Relaxed structures from a DFT study of the reaction O-AlEt(OH)* + H2O → O-Al(OH)2* + C2H6 (co-reactant's ligand exchange; following O-H* + AlEt3 → O-AlEt2* + C2H6 and then O-AlEt2* + H2O → O-AlEt(OH)* + C2H6; the grafted Al is bonded to one O and one OH of the surface) on α-cristobalite SiO2(101) with 4.9 single silanols per nm²

They can include metastable forms, forms that only their symmetry keeps from distorting, and reference structures, such as a clean host or a free molecule. Many lattices were held, and may come from another functional. Learned potentials proposed many of the starting structures, and made any amorphous part.

A slab (1 Al, 2 C, 21 H, 65 O and 32 Si atoms), relaxed in r2SCAN+rVV10 with the first 40 atoms held:
121
Lattice="12.8567 0 0 -2.0524 12.6918 0 0 0 25" pbc="T T F"
H 7.08 2.814 6
H 3.353 5.987 6
H -0.375 9.16 6
H 8.755 12.333 6
H 1.73 0.184 6.474
H 10.859 3.357 6.474
H 7.132 6.53 6.474
H 3.405 9.703 6.474
O 5.86 1.102 7.332
O 2.133 4.275 7.332
O 11.262 7.448 7.332
O 7.535 10.621 7.332
Si 6.589 2.542 7.355
Si 2.862 5.715 7.355
Si -0.866 8.888 7.355
Si 8.264 12.061 7.355
Si 2.254 0.295 7.843
O 9.267 0.518 7.774
Si 11.383 3.467 7.843
O 5.539 3.691 7.774
Si 7.656 6.64 7.843
O 1.812 6.864 7.774
Si 3.929 9.813 7.843
O 10.941 10.037 7.774
O 0 2.816 7.898
O 9.129 5.989 7.898
O 5.402 9.162 7.898
O 1.675 12.335 7.898
Si 5.232 0.017 8.345
O 2.383 1.84 8.29
Si 1.505 3.19 8.345
O 11.512 5.013 8.29
Si 10.634 6.363 8.345
O 7.785 8.186 8.29
Si 6.907 9.536 8.345
O 4.058 11.358 8.29
O 7.806 2.577 8.414
O 4.078 5.75 8.414
O 0.351 8.923 8.414
O 9.481 12.096 8.414
Si 9.107 1.719 8.856
O 10.407 2.676 8.867
Si 5.379 4.894 8.855
O 6.682 5.85 8.864
Si 1.65 8.063 8.85
O 2.953 9.021 8.865
Si 10.782 11.236 8.856
O -0.776 12.196 8.864
O 5.218 0.675 9.819
O 1.517 3.836 9.821
O 10.65 7.007 9.823
O 6.937 10.189 9.819
O 1.456 7.454 10.332
O 8.924 1.146 10.364
O 5.193 4.345 10.364
O 10.602 10.651 10.351
O 0.041 2.197 11.249
O 9.181 5.354 11.24
O 5.448 8.529 11.203
Si 6.252 9.932 11.246
O 1.677 11.747 11.249
Si 4.517 0.464 11.257
Si 0.834 3.612 11.261
Si 9.967 6.772 11.26
O 3.551 1.7 11.613
O -0.186 4.83 11.57
O 8.946 7.984 11.582
O 5.223 11.141 11.573
Si 9.391 1.369 11.903
Si 5.642 4.57 11.906
Si 1.914 7.716 11.864
Si 11.069 10.875 11.891
O 3.387 7.109 12.14
O 10.857 0.777 12.193
O 7.112 3.959 12.174
O 2.046 9.288 12.164
O -0.325 10.268 12.176
O -1.687 12.448 12.234
O 5.726 0.475 12.35
O 9.469 2.932 12.282
O 5.772 6.14 12.285
Si 12.418 1.143 12.394
O 1.981 3.656 12.395
Si 8.662 4.327 12.392
O 11.118 6.801 12.397
Si 4.927 7.51 12.363
O 7.391 9.961 12.393
Si 1.23 10.671 12.401
Si -0.407 5.941 12.731
Si 8.725 9.101 12.737
Si 4.983 12.304 12.656
O 8.325 0.554 12.837
Si 3.305 2.805 12.791
O 0.858 6.946 12.822
O 9.989 10.103 12.826
O 4.58 3.808 12.85
O 8.918 5.019 13.847
O 5.157 8.269 13.799
O 1.6 11.27 13.824
O -0.162 1.806 13.855
O -0.754 5.21 14.146
O 4.56 11.503 14.083
H 0.759 1.774 14.164
O 2.949 2.129 14.204
H 9.833 4.981 14.165
H 6.051 8.182 14.164
O 8.369 8.375 14.152
H 4.924 10.603 14.173
H -0.318 4.371 14.336
H 8.748 7.502 14.312
H 3.625 1.559 14.673
Al 2.813 11.6 15.01
O 4.741 0.609 15.366
H 3.416 9.333 15.959
H 5.184 1.009 16.114
C 3.141 10.295 16.418
H 2.199 10.088 16.942
H 5.185 10.895 16.961
C 4.216 10.706 17.437
H 3.94 11.625 17.964
H 4.384 9.941 18.202

A slab (1 Al, 2 C, 21 H, 65 O and 32 Si atoms), relaxed in r2SCAN+rVV10 with the first 40 atoms held:
121
Lattice="12.8567 0 0 -2.0524 12.6918 0 0 0 25" pbc="T T F"
H 7.08 2.814 6
H 3.353 5.987 6
H -0.375 9.16 6
H 8.755 12.333 6
H 1.73 0.184 6.474
H 10.859 3.357 6.474
H 7.132 6.53 6.474
H 3.405 9.703 6.474
O 5.86 1.102 7.332
O 2.133 4.275 7.332
O 11.262 7.448 7.332
O 7.535 10.621 7.332
Si 6.589 2.542 7.355
Si 2.862 5.715 7.355
Si -0.866 8.888 7.355
Si 8.264 12.061 7.355
Si 2.254 0.295 7.843
O 9.267 0.518 7.774
Si 11.383 3.467 7.843
O 5.539 3.691 7.774
Si 7.656 6.64 7.843
O 1.812 6.864 7.774
Si 3.929 9.813 7.843
O 10.941 10.037 7.774
O 0 2.816 7.898
O 9.129 5.989 7.898
O 5.402 9.162 7.898
O 1.675 12.335 7.898
Si 5.232 0.017 8.345
O 2.383 1.84 8.29
Si 1.505 3.19 8.345
O 11.512 5.013 8.29
Si 10.634 6.363 8.345
O 7.785 8.186 8.29
Si 6.907 9.536 8.345
O 4.058 11.358 8.29
O 7.806 2.577 8.414
O 4.078 5.75 8.414
O 0.351 8.923 8.414
O 9.481 12.096 8.414
Si 9.107 1.72 8.855
O 10.408 2.676 8.867
Si 5.378 4.894 8.855
O 6.681 5.85 8.864
Si 1.65 8.063 8.851
O 2.953 9.021 8.865
Si 10.783 11.236 8.856
O -0.776 12.197 8.864
O 5.217 0.676 9.818
O 1.518 3.839 9.819
O 10.649 7.008 9.823
O 6.934 10.187 9.821
O 1.457 7.455 10.333
O 8.926 1.148 10.363
O 5.193 4.339 10.362
O 10.605 10.652 10.352
O 0.042 2.202 11.247
O 9.176 5.361 11.241
O 5.442 8.534 11.214
Si 6.249 9.934 11.25
Si 4.514 0.467 11.256
Si 0.834 3.618 11.259
Si 9.966 6.777 11.261
O 1.676 11.748 11.251
O 3.547 1.701 11.612
O -0.186 4.835 11.566
O 8.948 7.991 11.583
O 5.225 11.149 11.574
Si 9.395 1.376 11.901
Si 5.643 4.566 11.903
Si 1.915 7.716 11.866
Si 11.07 10.879 11.893
O 3.386 7.108 12.145
O 10.86 0.782 12.193
O 7.113 3.956 12.172
O 2.045 9.289 12.166
O -0.325 10.272 12.183
O -1.685 12.453 12.233
O 5.725 0.481 12.347
O 9.474 2.939 12.278
O 5.773 6.137 12.276
Si 12.422 1.149 12.393
O 1.982 3.663 12.392
Si 8.662 4.331 12.391
O 11.117 6.804 12.398
Si 4.926 7.506 12.369
O 7.39 9.966 12.396
Si 1.232 10.673 12.404
Si -0.408 5.943 12.731
Si 8.724 9.107 12.739
Si 4.985 12.316 12.652
O 8.327 0.565 12.837
Si 3.303 2.807 12.789
O 4.582 3.806 12.849
O 0.857 6.949 12.824
O 9.988 10.109 12.828
O 8.916 5.019 13.848
O 5.158 8.246 13.812
O 1.605 11.274 13.826
O -0.158 1.812 13.853
O -0.754 5.208 14.143
O 4.564 11.531 14.086
H 0.764 1.782 14.16
O 2.942 2.132 14.201
H 9.831 4.982 14.165
H 6.055 8.162 14.171
O 8.368 8.379 14.153
H 4.981 10.664 14.234
H -0.323 4.365 14.327
H 8.752 7.509 14.317
H 3.618 1.562 14.671
Al 2.823 11.607 15.005
O 4.738 0.616 15.359
H 2.871 9.302 16.046
H 5.186 1.025 16.101
H 5.3 9.9 16.266
C 3.145 10.299 16.417
C 4.565 10.248 17.002
H 2.431 10.499 17.227
H 4.908 11.228 17.349
H 4.642 9.562 17.851

A slab (1 Al, 2 C, 21 H, 65 O and 32 Si atoms), relaxed in r2SCAN+rVV10 with the first 40 atoms held:
121
Lattice="12.8567 0 0 -2.0524 12.6918 0 0 0 25" pbc="T T F"
H 7.08 2.814 6
H 3.353 5.987 6
H -0.375 9.16 6
H 8.755 12.333 6
H 1.73 0.184 6.474
H 10.859 3.357 6.474
H 7.132 6.53 6.474
H 3.405 9.703 6.474
O 5.86 1.102 7.332
O 2.133 4.275 7.332
O 11.262 7.448 7.332
O 7.535 10.621 7.332
Si 6.589 2.542 7.355
Si 2.862 5.715 7.355
Si -0.866 8.888 7.355
Si 8.264 12.061 7.355
Si 2.254 0.294 7.843
O 9.266 0.518 7.774
Si 11.383 3.467 7.843
O 5.539 3.691 7.774
Si 7.656 6.64 7.843
O 1.812 6.864 7.774
Si 3.929 9.813 7.843
O 10.942 10.037 7.774
O 0 2.816 7.898
O 9.129 5.989 7.898
O 5.402 9.162 7.898
O 1.675 12.335 7.898
Si 5.232 0.017 8.345
O 2.383 1.84 8.29
Si 1.505 3.19 8.345
O 11.512 5.013 8.29
Si 10.634 6.363 8.345
O 7.785 8.186 8.29
Si 6.907 9.536 8.345
O 4.058 11.358 8.29
O 7.806 2.577 8.414
O 4.078 5.75 8.414
O 0.351 8.923 8.414
O 9.48 12.096 8.414
Si 9.107 1.718 8.856
O 10.407 2.675 8.868
Si 5.379 4.894 8.855
O 6.681 5.85 8.865
Si 1.651 8.064 8.851
O 2.954 9.022 8.865
Si 10.782 11.237 8.854
O -0.776 12.197 8.865
O 5.222 0.681 9.816
O 1.514 3.835 9.822
O 10.645 7.004 9.826
O 6.939 10.196 9.816
O 1.467 7.461 10.337
O 10.604 10.644 10.347
O 8.924 1.138 10.36
O 5.193 4.341 10.362
O 5.456 8.532 11.2
Si 6.253 9.939 11.243
O 1.67 11.76 11.238
Si 4.517 0.473 11.252
O 0.024 2.223 11.265
Si 0.832 3.628 11.266
O 9.179 5.366 11.264
Si 9.968 6.782 11.269
O 3.553 1.711 11.61
O -0.171 4.86 11.573
O 8.954 8.001 11.59
O 5.219 11.143 11.571
Si 9.392 1.364 11.898
Si 5.647 4.568 11.903
Si 1.927 7.735 11.867
Si 11.076 10.885 11.882
O 10.856 0.767 12.192
O 7.114 3.952 12.171
O 3.397 7.126 12.155
O 2.059 9.31 12.156
O -0.321 10.274 12.175
O -1.675 12.462 12.201
O 5.723 0.477 12.349
O 9.474 2.929 12.266
O 5.779 6.139 12.274
Si 12.416 1.145 12.394
O 1.981 3.663 12.4
Si 8.664 4.32 12.399
O 11.122 6.818 12.404
Si 4.942 7.513 12.363
O 7.393 9.977 12.388
Si 1.234 10.686 12.394
Si -0.396 5.97 12.736
Si 8.73 9.126 12.737
Si 4.98 12.307 12.654
O 8.323 0.556 12.836
Si 3.308 2.812 12.79
O 0.866 6.977 12.828
O 9.995 10.126 12.827
O 4.583 3.814 12.851
O 5.194 8.265 13.797
O 1.601 11.296 13.813
O -0.167 1.772 13.869
O 8.914 4.977 13.868
O 4.557 11.508 14.083
H 0.756 1.752 14.17
O 2.955 2.133 14.203
H 9.828 4.943 14.186
O -0.739 5.247 14.155
H 6.093 8.179 14.15
O 8.363 8.419 14.159
H 4.941 10.62 14.192
H -0.238 4.46 14.397
H 8.824 7.606 14.391
H 3.634 1.566 14.671
Al 2.811 11.606 15.009
H 2.888 8.455 15.136
O 4.752 0.613 15.372
H 1.349 8.984 15.798
C 2.415 8.888 16.022
H 5.188 1.009 16.128
C 3.037 10.246 16.391
H 4.099 10.107 16.642
H 2.514 8.152 16.827
H 2.584 10.611 17.324

A slab (1 Al, 2 C, 23 H, 66 O and 32 Si atoms), relaxed in r2SCAN+rVV10 with the first 40 atoms held:
124
Lattice="12.8567 0 0 -2.0524 12.6918 0 0 0 25" pbc="T T F"
H 7.08 2.814 6
H 3.353 5.987 6
H -0.375 9.16 6
H 8.755 12.333 6
H 1.73 0.184 6.474
H 10.859 3.357 6.474
H 7.132 6.53 6.474
H 3.405 9.703 6.474
O 5.86 1.102 7.332
O 2.133 4.275 7.332
O 11.262 7.448 7.332
O 7.535 10.621 7.332
Si 6.589 2.542 7.355
Si 2.862 5.715 7.355
Si -0.866 8.888 7.355
Si 8.264 12.061 7.355
Si 2.254 0.294 7.843
O 9.266 0.518 7.774
Si 11.383 3.467 7.843
O 5.539 3.691 7.774
Si 7.656 6.64 7.843
O 1.812 6.864 7.774
Si 3.929 9.813 7.843
O 10.942 10.037 7.774
O 0 2.816 7.898
O 9.129 5.989 7.898
O 5.402 9.162 7.898
O 1.675 12.335 7.898
Si 5.232 0.017 8.345
O 2.383 1.84 8.29
Si 1.505 3.19 8.345
O 11.512 5.013 8.29
Si 10.634 6.363 8.345
O 7.785 8.186 8.29
Si 6.907 9.536 8.345
O 4.058 11.358 8.29
O 7.806 2.577 8.414
O 4.078 5.75 8.414
O 0.351 8.923 8.414
O 9.48 12.096 8.414
Si 5.382 4.896 8.847
Si 10.772 11.235 8.846
Si 9.107 1.719 8.852
O 10.41 2.674 8.867
O 6.682 5.853 8.864
Si 1.65 8.065 8.857
O 2.953 9.021 8.865
O -0.775 12.185 8.87
O 5.236 0.639 9.839
O 1.539 3.784 9.85
O 10.682 7.015 9.817
O 6.93 10.199 9.817
O 5.221 4.326 10.347
O 10.487 10.633 10.315
O 8.917 1.147 10.353
O 1.473 7.482 10.354
O 9.305 5.273 11.2
O 5.501 8.505 11.201
Si 4.601 0.394 11.304
O 0.129 2.112 11.318
Si 0.91 3.529 11.314
Si 10.036 6.717 11.257
Si 6.294 9.914 11.266
O 1.77 11.674 11.306
O -0.111 4.737 11.649
O 8.969 7.875 11.611
O 3.612 1.615 11.685
O 5.267 11.095 11.669
Si 11.07 10.764 11.816
Si 9.449 1.323 11.874
Si 5.741 4.556 11.863
Si 1.966 7.691 11.886
O -0.319 10.106 11.856
O 10.909 0.672 12.065
O 7.208 3.927 12.098
O 3.447 7.079 12.108
O 5.858 6.12 12.246
O -1.632 12.316 12.239
O 9.576 2.879 12.289
Si 4.987 7.476 12.35
O 2.07 9.249 12.281
O 5.801 0.433 12.4
Si 12.457 1.009 12.392
O 2.071 3.562 12.448
Si 8.759 4.27 12.357
O 11.199 6.754 12.38
O 7.47 9.911 12.375
Si 1.151 10.585 12.354
Si 8.767 9.017 12.744
O 8.399 0.551 12.839
Si 3.445 2.782 12.801
O 4.696 3.796 12.821
Si -0.341 5.895 12.76
O 0.936 6.881 12.841
O 10.066 9.978 12.821
Si 5.067 12.266 12.761
O 8.975 4.992 13.806
O 5.199 8.189 13.805
O 1.116 11.196 13.81
O -0.17 1.592 13.887
H 9.88 4.955 14.151
O -0.713 5.218 14.198
H 6.103 8.148 14.153
O 8.402 8.311 14.168
O 4.768 11.626 14.246
O 3.414 2.181 14.311
H 8.717 7.406 14.292
H 4.873 10.669 14.328
H 0.451 1.074 14.442
H -0.25 4.408 14.436
H 2.634 1.679 14.656
H 4.482 0.988 15.02
H 3.382 12.391 15.086
O 1.828 0.408 15.437
Al 0.994 11.793 15.408
O 4.636 0.125 15.485
H 0.233 8.826 15.578
H 1.495 0.629 16.312
H -1.076 9.676 16.384
C -0.047 9.325 16.512
C 0.914 10.481 16.843
H 1.92 10.077 17.021
H -0.065 8.558 17.294
H 0.625 10.941 17.798

A slab (1 Al, 2 C, 23 H, 66 O and 32 Si atoms), relaxed in r2SCAN+rVV10 with the first 40 atoms held:
124
Lattice="12.8567 0 0 -2.0524 12.6918 0 0 0 25" pbc="T T F"
H 7.08 2.814 6
H 3.353 5.987 6
H -0.375 9.16 6
H 8.755 12.333 6
H 1.73 0.184 6.474
H 10.859 3.357 6.474
H 7.132 6.53 6.474
H 3.405 9.703 6.474
O 5.86 1.102 7.332
O 2.133 4.275 7.332
O 11.262 7.448 7.332
O 7.535 10.621 7.332
Si 6.589 2.542 7.355
Si 2.862 5.715 7.355
Si -0.866 8.888 7.355
Si 8.264 12.061 7.355
Si 2.254 0.294 7.843
O 9.266 0.518 7.774
Si 11.383 3.467 7.843
O 5.539 3.691 7.774
Si 7.656 6.64 7.843
O 1.812 6.864 7.774
Si 3.929 9.813 7.843
O 10.942 10.037 7.774
O 0 2.816 7.898
O 9.129 5.989 7.898
O 5.402 9.162 7.898
O 1.675 12.335 7.898
Si 5.232 0.017 8.345
O 2.383 1.84 8.29
Si 1.505 3.19 8.345
O 11.512 5.013 8.29
Si 10.634 6.363 8.345
O 7.785 8.186 8.29
Si 6.907 9.536 8.345
O 4.058 11.358 8.29
O 7.806 2.577 8.414
O 4.078 5.75 8.414
O 0.351 8.923 8.414
O 9.48 12.096 8.414
Si 10.774 11.238 8.843
Si 9.107 1.716 8.858
O 10.408 2.676 8.865
Si 5.378 4.893 8.853
O 6.683 5.845 8.869
Si 1.649 8.069 8.858
O 2.958 9.015 8.865
O -0.775 12.192 8.868
O 5.318 0.68 9.809
O 1.522 3.797 9.844
O 10.651 6.997 9.829
O 6.922 10.16 9.834
O 10.519 10.648 10.318
O 8.946 1.126 10.353
O 5.17 4.329 10.358
O 1.439 7.536 10.37
O 1.868 11.58 11.091
Si 4.659 0.317 11.227
O 0.064 2.157 11.32
Si 0.874 3.552 11.295
O 9.283 5.304 11.284
Si 10.022 6.745 11.292
O 5.548 8.467 11.3
Si 6.319 9.897 11.306
O 3.578 1.489 11.567
O -0.096 4.775 11.674
O 8.986 7.924 11.659
O 5.288 11.079 11.688
Si 11.106 10.813 11.813
Si 9.428 1.313 11.892
Si 5.7 4.49 11.882
Si 1.952 7.724 11.899
O -0.273 10.18 11.874
O 10.897 0.681 12.144
O 7.176 3.881 12.05
O 3.421 7.078 12.054
O -1.611 12.374 12.22
O 9.557 2.879 12.268
Si 1.223 10.652 12.275
O 5.773 0.375 12.39
Si 12.449 1.042 12.405
O 2.081 3.521 12.394
Si 8.713 4.252 12.382
O 5.747 6.027 12.36
O 11.209 6.784 12.39
Si 4.956 7.437 12.408
O 2.073 9.271 12.36
O 7.504 9.925 12.402
Si 3.411 2.658 12.644
O 8.365 0.55 12.837
O 4.69 3.602 12.815
Si -0.341 5.929 12.79
Si 8.824 9.074 12.801
O 10.118 10.043 12.826
Si 5.051 12.223 12.816
O 0.934 6.916 12.867
O 1.267 11.52 13.605
O -0.066 1.656 13.88
O 8.797 4.882 13.872
O 5.183 8.039 13.899
O 3.087 1.843 14.099
H 4.935 8.955 14.082
H 9.664 5.139 14.208
O -0.679 5.245 14.228
O 4.801 11.516 14.242
O 8.695 8.453 14.286
H -0.381 4.343 14.381
H 0.335 1.039 14.531
H 2.223 2.124 14.452
H 7.885 7.973 14.489
Al 3.254 0.049 14.79
H -0.791 10.132 14.843
H 4.092 11.898 14.81
H -1.143 8.44 15.141
H 1.362 8.817 15.094
O 1.705 0.257 15.555
C -0.691 9.332 15.583
O 2.705 12.685 15.628
C 0.764 9.099 15.964
H -0.73 12.25 16.09
H 4.99 0.581 16.347
H 1.225 9.995 16.395
H -1.302 9.599 16.451
H 0.857 8.298 16.702

A slab (1 Al, 2 C, 23 H, 66 O and 32 Si atoms), relaxed in r2SCAN+rVV10 with the first 40 atoms held:
124
Lattice="12.8567 0 0 -2.0524 12.6918 0 0 0 25" pbc="T T F"
H 7.08 2.814 6
H 3.353 5.987 6
H -0.375 9.16 6
H 8.755 12.333 6
H 1.73 0.184 6.474
H 10.859 3.357 6.474
H 7.132 6.53 6.474
H 3.405 9.703 6.474
O 5.86 1.102 7.332
O 2.133 4.275 7.332
O 11.262 7.448 7.332
O 7.535 10.621 7.332
Si 6.589 2.542 7.355
Si 2.862 5.715 7.355
Si -0.866 8.888 7.355
Si 8.264 12.061 7.355
Si 2.254 0.295 7.843
O 9.267 0.518 7.774
Si 11.383 3.467 7.843
O 5.539 3.691 7.774
Si 7.656 6.64 7.843
O 1.812 6.864 7.774
Si 3.929 9.813 7.843
O 10.941 10.037 7.774
O 0 2.816 7.898
O 9.129 5.989 7.898
O 5.402 9.162 7.898
O 1.675 12.335 7.898
Si 5.232 0.017 8.345
O 2.383 1.84 8.29
Si 1.505 3.19 8.345
O 11.512 5.013 8.29
Si 10.634 6.363 8.345
O 7.785 8.186 8.29
Si 6.907 9.536 8.345
O 4.058 11.358 8.29
O 7.806 2.577 8.414
O 4.078 5.75 8.414
O 0.351 8.923 8.414
O 9.481 12.096 8.414
Si 5.383 4.897 8.846
Si 10.772 11.235 8.847
Si 9.107 1.719 8.853
O 10.41 2.674 8.865
O 6.683 5.853 8.864
Si 1.651 8.066 8.857
O 2.954 9.021 8.865
O -0.775 12.185 8.869
O 5.233 0.64 9.839
O 1.539 3.783 9.849
O 10.685 7.014 9.817
O 6.929 10.195 9.818
O 5.219 4.33 10.347
O 10.485 10.634 10.315
O 8.92 1.146 10.354
O 1.472 7.485 10.355
O 9.305 5.271 11.198
O 5.501 8.501 11.205
Si 4.602 0.391 11.305
O 0.13 2.108 11.321
Si 0.908 3.526 11.31
Si 10.036 6.715 11.256
Si 6.294 9.91 11.267
O 1.776 11.667 11.303
O -0.115 4.734 11.64
O 8.968 7.872 11.608
O 3.607 1.606 11.689
O 5.266 11.092 11.666
O -0.318 10.107 11.848
Si 11.069 10.761 11.816
Si 9.45 1.323 11.876
Si 5.738 4.556 11.864
Si 1.962 7.69 11.888
O 10.91 0.675 12.072
O 7.206 3.929 12.097
O 3.442 7.078 12.107
O -1.635 12.312 12.244
O 9.574 2.88 12.291
O 5.851 6.119 12.257
O 2.065 9.246 12.292
O 5.805 0.43 12.399
Si 12.46 1.007 12.396
O 2.07 3.565 12.442
Si 8.757 4.27 12.356
O 11.198 6.75 12.38
Si 4.981 7.476 12.355
O 7.471 9.908 12.375
Si 1.149 10.587 12.354
Si 8.766 9.011 12.744
O 8.4 0.549 12.838
Si 3.44 2.779 12.8
O 4.694 3.789 12.818
Si -0.343 5.886 12.756
O 0.934 6.872 12.839
O 10.067 9.971 12.819
Si 5.071 12.261 12.759
O 8.972 4.994 13.804
O 5.183 8.194 13.809
O 1.107 11.208 13.806
O -0.157 1.595 13.89
H 9.877 4.956 14.151
O -0.716 5.196 14.187
H 6.086 8.167 14.16
O 8.4 8.301 14.164
O 4.782 11.621 14.245
O 3.406 2.187 14.312
H 8.705 7.392 14.284
H 4.819 10.657 14.317
H -0.269 4.371 14.407
H 0.441 1.066 14.457
H 2.637 1.674 14.663
H 4.512 1.012 14.984
H 3.424 12.417 15.059
Al 1.046 11.801 15.412
O 4.676 0.153 15.451
O 1.858 0.388 15.476
H 2.362 9.061 15.646
H 1.555 0.63 16.356
C 2.43 9.589 16.603
H 3.362 10.167 16.586
C 1.207 10.494 16.843
H 0.304 9.872 16.909
H 2.551 8.828 17.381
H 1.297 10.978 17.825

A slab (1 Al, 2 C, 23 H, 66 O and 32 Si atoms), relaxed in r2SCAN+rVV10 with the first 40 atoms held:
124
Lattice="12.8567 0 0 -2.0524 12.6918 0 0 0 25" pbc="T T F"
H 7.08 2.814 6
H 3.353 5.987 6
H -0.375 9.16 6
H 8.755 12.333 6
H 1.73 0.184 6.474
H 10.859 3.357 6.474
H 7.132 6.53 6.474
H 3.405 9.703 6.474
O 5.86 1.102 7.332
O 2.133 4.275 7.332
O 11.262 7.448 7.332
O 7.535 10.621 7.332
Si 6.589 2.542 7.355
Si 2.862 5.715 7.355
Si -0.866 8.888 7.355
Si 8.264 12.061 7.355
Si 2.254 0.295 7.843
O 9.267 0.518 7.774
Si 11.383 3.467 7.843
O 5.539 3.691 7.774
Si 7.656 6.64 7.843
O 1.812 6.864 7.774
Si 3.929 9.813 7.843
O 10.941 10.037 7.774
O 0 2.816 7.898
O 9.129 5.989 7.898
O 5.402 9.162 7.898
O 1.675 12.335 7.898
Si 5.232 0.017 8.345
O 2.383 1.84 8.29
Si 1.505 3.19 8.345
O 11.512 5.013 8.29
Si 10.634 6.363 8.345
O 7.785 8.186 8.29
Si 6.907 9.536 8.345
O 4.058 11.358 8.29
O 7.806 2.577 8.414
O 4.078 5.75 8.414
O 0.351 8.923 8.414
O 9.481 12.096 8.414
Si 5.383 4.897 8.846
Si 10.772 11.235 8.846
Si 9.107 1.719 8.852
O 10.409 2.675 8.866
O 6.683 5.853 8.864
Si 1.65 8.065 8.857
O 2.954 9.021 8.865
O -0.775 12.186 8.87
O 5.23 0.637 9.84
O 1.541 3.786 9.847
O 10.683 7.014 9.817
O 6.928 10.196 9.819
O 5.223 4.327 10.347
O 10.489 10.635 10.315
O 8.918 1.145 10.352
O 1.473 7.48 10.353
O 9.301 5.276 11.2
O 5.499 8.507 11.209
Si 4.603 0.396 11.309
O 0.132 2.109 11.314
Si 0.909 3.529 11.309
Si 10.035 6.719 11.257
Si 6.293 9.915 11.268
O 1.776 11.673 11.322
O -0.117 4.735 11.639
O 8.97 7.879 11.61
O 3.609 1.613 11.692
O 5.268 11.099 11.67
Si 11.072 10.765 11.816
Si 9.453 1.324 11.872
Si 5.742 4.557 11.863
Si 1.964 7.685 11.886
O -0.317 10.109 11.856
O 10.912 0.674 12.062
O 7.208 3.927 12.102
O 3.445 7.074 12.109
O 5.857 6.121 12.248
O -1.629 12.316 12.243
O 9.58 2.881 12.282
O 2.068 9.242 12.285
O 5.808 0.442 12.398
Si 12.461 1.01 12.39
O 2.069 3.568 12.442
Si 8.76 4.27 12.357
O 11.198 6.753 12.38
Si 4.984 7.475 12.355
O 7.47 9.912 12.376
Si 1.153 10.581 12.364
Si 8.768 9.018 12.744
O 8.405 0.555 12.839
Si 3.441 2.786 12.802
O 4.695 3.796 12.819
Si -0.344 5.887 12.755
O 0.935 6.871 12.839
O 10.067 9.979 12.819
Si 5.072 12.272 12.76
O 8.98 4.985 13.808
O 5.19 8.184 13.812
O 1.115 11.177 13.826
O -0.165 1.599 13.884
H 9.887 4.95 14.149
O -0.718 5.2 14.187
H 6.095 8.154 14.157
O 8.401 8.31 14.166
O 4.773 11.635 14.246
O 3.406 2.196 14.314
H 8.725 7.41 14.297
H 4.862 10.676 14.329
H 0.449 1.081 14.446
H -0.265 4.38 14.413
H 2.631 1.686 14.664
H 4.489 1.016 14.999
H 3.4 12.421 15.068
O 1.841 0.411 15.448
Al 1.017 11.805 15.415
O 4.65 0.153 15.461
H 1.522 0.632 16.328
H 0.421 9.706 16.696
C 1.007 10.602 16.944
H 2.026 10.226 17.111
H -0.573 11.531 18.142
C 0.473 11.222 18.244
H 1.045 12.108 18.539
H 0.51 10.527 19.09
